Simulation summary

r2SCAN gives Al19Ni5Y3 (Cmcm) a modulus of rigidity (G) of 74 GPa and a Young's modulus of 181 GPa. r2SCAN+rVV10 predicts that AgCdGaTe3 (Cm) has a modulus of rigidity (G) of 15 GPa and a Young's modulus of 40 GPa. r2SCAN gives Zn6Ba5 (Cmmm) a modulus of rigidity (G) of 5 GPa and a Young's modulus of 15 GPa. LDA gives Ti5HfN5 (C2/m) a modulus of rigidity (G) of 155 GPa and a Young's modulus of 389 GPa. r2SCAN gives Ti2Zr (P6/mmm) a modulus of rigidity (G) of 50 GPa and a Young's modulus of 128 GPa. r2SCAN predicts that GaPt2Sb (P-6m2) has a modulus of rigidity (G) of 46 GPa and a Young's modulus of 126 GPa. r2SCAN predicts that Hf2PtCu (P21/m) has a modulus of rigidity (G) of 55 GPa and a Young's modulus of 149 GPa. r2SCAN predicts that alpha-MoNa2O4 has a modulus of rigidity (G) of 33 GPa and a Young's modulus of 85 GPa.